Formula	Symmetry	Theory	Bulk modulus B$_{0}$ [GPa]
Zn$_{4}$Rh$_{2}$Ca$_{3}$	C2/m	DFT (r2SCAN)	56
PbCuHo	P6$_{3}$/mmc	DFT (r2SCAN)	78